{"compound": "Ni-site La at the interface of NiSi₀.₅Ge₀.₅(101̄) with Si₀.₅Ge₀.₅(111)", "system": "1.88·10¹⁴ at./cm²", "method": "HSE06", "remark": "another sort of site lies lower; a lone dopant may differ; an idealized interface; the same calculation in r2SCAN failed its lab check", "electron barrier height [eV]": 0.49, "Schottky barrier height for holes [eV]": 0.43}
{"compound": "monolayer MoS2 on NbN(100)", "method": "r2SCAN+rVV10 with HSE06 band edges", "remark": "this method failed a lab check: a barrier's change between two contacts, against spectra", "electron Schottky barrier [eV]": 0.268, "hole Schottky barrier [eV]": 1.81}
{"compound": "orthorhombic PtF₄(010) contacted by L12 VIr₃(111)", "method": "r2SCAN+rVV10 with HSE06 band edges", "remark": "this method failed a lab check: a barrier's change between two metals on one substrate", "electron Schottky barrier [eV]": 0.50, "hole Schottky barrier [eV]": 2.80}
{"compound": "4H-SiC with a HfTiO₄ overlayer", "method": "r2SCAN with hybrid band edges", "remark": "a learned potential made the glass; this method failed a lab check: barrier for electrons", "ΔEc (barrier for electrons) [eV]": -0.003}
{"compound": "Zr₂Cu in contact with AlN(101̄0)", "method": "r2SCAN with HSE06 band edges", "remark": "this method failed its lab check", "electron Schottky barrier [eV]": 2.45, "hole Schottky barrier [eV]": 3.16}
{"compound": "Mo₂N in contact with In₂AsP(001)", "method": "r2SCAN with HSE06 band edges", "remark": "this method failed its lab check", "electron Schottky barrier [eV]": -0.14, "hole Schottky barrier [eV]": 0.89}
{"compound": "Nb3Rh on InAlP2(110)", "method": "r2SCAN with HSE06 band edges", "remark": "this method failed its lab check", "electron Schottky barrier [eV]": 0.81, "hole Schottky barrier [eV]": 1.42}
{"compound": "interfacial Al occupying an Ga-or-In site in the TiN(001)/In₀.₅Ga₀.₅As(001) contact", "system": "1.44·10¹⁴ at./cm²", "method": "HSE06", "remark": "the Fermi level reaches a band edge; an idealized interface; the same calculation in r2SCAN failed its lab check on Si and Ge", "electron barrier height [eV]": -0.23, "Schottky barrier height for holes [eV]": 0.86}
{"compound": "amorphous Ge0.9Hf0.1O1.22N0.52 on 4H-SiC", "method": "r2SCAN with hybrid band edges", "remark": "a learned potential made the glass; this method failed a lab check: barrier for electrons", "ΔEc (barrier for electrons) [eV]": -0.118}
{"compound": "MoAl5 on Si(111)", "method": "r2SCAN with HSE06 band edges", "remark": "this method failed its lab check", "electron Schottky barrier [eV]": 0.55, "hole Schottky barrier [eV]": 0.57}
{"compound": "NbIr₃ in contact with InGaAs₂(001)", "method": "r2SCAN with HSE06 band edges", "remark": "this method failed its lab check", "electron Schottky barrier [eV]": 0.01, "hole Schottky barrier [eV]": 0.51}
{"compound": "amorphous Al0.8Si0.2O1.6 on monolayer WSe2", "method": "r2SCAN with hybrid band edges", "remark": "a learned potential made the glass; this method failed its lab check", "ΔEc (barrier for electrons) [eV]": 1.644, "ΔEv (barrier for holes) [eV]": 4.126}
{"compound": "TiCu2Al on SiGe(110)", "method": "r2SCAN with HSE06 band edges", "remark": "this method failed its lab check", "electron Schottky barrier [eV]": 0.63, "hole Schottky barrier [eV]": 0.40}
{"compound": "Fm-3m LuS(100) on P4/nmm TmOI(001)", "method": "r2SCAN+rVV10 with HSE06 band edges", "remark": "this method failed a lab check: a barrier's change between two metals on one substrate; 4f levels left out", "electron Schottky barrier [eV]": 0.11, "hole Schottky barrier [eV]": 3.91}
{"compound": "interface between Cu(111) and baddeleyite-type HfO₂(1̄11)", "method": "r2SCAN+rVV10 with HSE06 band edges", "electron Schottky barrier [eV]": 2.09}
{"compound": "monolayer SnO/ZrSiSe", "method": "r2SCAN+rVV10 with HSE06 band edges", "remark": "this method failed a lab check: a barrier's change between two contacts, against spectra", "electron Schottky barrier [eV]": 2.26, "hole Schottky barrier [eV]": 1.729}